Simulation summary

crystal; symmetry; system; method; remark; result; measured
Co2WMoO8; P2; -3.6% [100] uniaxial strain; DFT-PBE; -; "maximum local spin moment 2.539 μ_B; strain energy 6.974 meV/atom; applied uniaxial stress (σ > 0 for tension) -5.364 GPa"; -
Y3CoO6; Cmc2_1; -; DFT (r2SCAN); -; maximum local spin moment 2.920 μ_B; -
RbHgMnF6; Imma; -; PBE+U; -; maximum local spin moment 3.830 μ_B; -
Cr2TeO6; P42/mnm; -; DFT (r2SCAN); not the ground state; maximum local spin moment 2.710 μ_B; ordered moment 2.45 μB (for Cr, 4.2 K)